Simulation summary

Compound & Symmetry & Case & lab value & Theory & Remark & Result \\
\hline
Fr2PtH2 & I4/mmm & - & - & HSE06 & doubtful: it includes the strain energy of another functional's geometry & formation energy -0.30 eV per atom \\
ordered ZrS1.5Te0.5 & C2/m & neutral tellurium vacancy (V_Te), 36-atom cell & - & HSE06+D3(BJ) & - & computed widest gap near the Fermi level 0.758 eV; computed gap between filled and empty levels 0.000 eV \\
NiCuAl & Cmcm & (001) facet, 9.5 Å film & - & HSE06 & doubtful: it includes the strain energy of another functional's geometry & surface energy 1.94 J/m² \\
ZrSe2 & R-3m & sheet, 1 layer & - & r2SCAN+D3(BJ) & - & formation energy -1.49 eV per atom \\
Co2AlSi2 & P-3m1 & ruthenium incorporated on the cobalt sublattice (Ru_Co), 1 in 12 & - & MS-B86bl & doubtful: it includes the strain energy of another functional's geometry & substitution energy 0.50 eV \\
NbWS3Te & Pmm2 & iron incorporated on the tungsten sublattice (Fe_W) (6-fold site), 25% Fe & - & rVV10 & - & density of states within about 0.4 eV of the Fermi level 0.447 states/eV per atom \\
Pd3As2 & Ibam & (010) facet, 5.1 Å film & - & r2SCAN & - & work function 4.37 eV \\
wurtzite GaN & P63mc & Au substituting for Ga, 12.5% Au & undoped GaN (P63mc): band gap 3.4 eV (bulk) & r2SCAN & - & computed widest gap near the Fermi level 1.063 eV; computed gap between filled and empty levels 0.000 eV \\
BaHBr2 & P2/m & Sr substituting for Ba (10-fold site), 1 in 8 & - & PET-OMat-S+D3(BJ) (machine-learned potential) & - & substitution energy 0.34 eV \\
MnRh6In5 & Cmmm & - & - & PBEsol+DMFT & - & computed band gap 0.00 eV \\
Ca4YSe5 & I4/mmm & (001) surface, 14.6 Å film & - & PET-MAD-S 1.6 (machine-learned potential) & - & surface energy 0.42 J/m² \\
powellite (CaMoO4) & - & hydrogen incorporated on the oxygen sublattice (H_O), 1 in 16 & - & HSE06 & - & lattice constant a 5.248 Å; lattice constant c 11.43 Å; mean distance from the doped site to its nearest neighbour 1.740 Å; change in volume per atom -0.014 % \\